Calculated properties

According to PBEsol, a neutral In monovacancy (V_In) (next to 3 Ag, 6 In, 1 Ni and 1 Pd) in In9Ag3Ni2Pd (P3m1) (45-atom cell) has a DOS near EF (about ±0.4 eV) of 0.332 states/eV per atom.

According to HISS, AlZnZr2 (100) (I4/mmm) (8.6 Å film) has an electron work function of 3.87 eV.

At the GAM level, IrLaGe2 (Cmcm) shows a DOS near EF (about ±0.2 eV) of 0.590 states/eV per atom.

According to PBEsol, a neutral native Cd interstitial (Cd_i) in ZnCd5STe5 (Pmm2) (24-atom cell) (remark: doubtful) has a total magnetization of the cell of 0.200 μ_B and a largest local magnetic moment (spin contribution) of 0.049 μ_B.